First-principles data

formula  symmetry  case  functional  remark  result
monoclinic gallium sesquioxide  -  Mo at the Ga position (MoGa), charge +2, spin 1/2, on the Ga site with 6 O at a mean 2.00 Å, about Cs symmetry, nucleus: Mo with 6 O at 1.90 to 2.09 Å, part of the defect and with the most spin  HSE06  not checked against measurements  quadrupole coupling constant e²qQ/h of ⁹⁵Mo -4.17 MHz; ηQ 0.64
3C-SiC  F-43m  Mo on Si's site, 3C polytype, charge 0, spin 1, about Td symmetry, nucleus: Mo with 4 C at 2.03 Å, part of the defect and with the most spin  PBEsol on HSE06 geometries  not checked against measurements  quadrupole coupling constant e²qQ/h of ⁹⁵Mo 0.00 MHz